monoclinic HfO2, substitutional Mg on the Hf site complexed with substitutional La on the Hf site
functional: HSE
remark: the host may rearrange around La_Hf–Mg_Hf(+2); the host may rearrange around La_Hf(+1); the host may rearrange around Mg_Hf(+1)
binding energy (positive if they attract) (La_Hf(+1) + Mg_Hf(+1) → La_Hf–Mg_Hf(+2)): 0.53 eV

monoclinic ordered Hf0.5Zr0.5O2 in Pc, substitutional Y on the Zr site complexed with substitutional Mg on the Hf site, ordered arrangement of the alloy atoms
functional: r²SCAN
remark: the host may rearrange around Mg_Hf–Y_Zr(0); the host may rearrange around Mg_Hf(+1); a lower state of Mg_Hf(+1) may be missing
binding energy (positive if they attract) (Mg_Hf(+1) + Y_Zr(-1) → Mg_Hf–Y_Zr(0)): 0.78 eV

monoclinic ZrO2 in P21/c, F interstitial complexed with substitutional Ti on the Zr site
functional: HSE
remark: Ti_Zr–F_i(+1) can rearrange into a lower defect; Ti_Zr–F_i(+1) is lower with its parts further apart; the host may rearrange around Ti_Zr–F_i(+1); a lower state of Ti_Zr–F_i(+1) may be missing; Ti_Zr–F_i can rearrange into a lower defect; F_i(+1) can rearrange into a lower defect; F_i can rearrange into a lower defect
binding energy (positive if they attract) (Ti_Zr(0) + F_i(+1) → Ti_Zr–F_i(+1)): 0.17 eV